MACE-MPA-0 (machine-learned potential) gives AgCo2Cu2Al5 (C2/m) a bulk modulus of 125 GPa.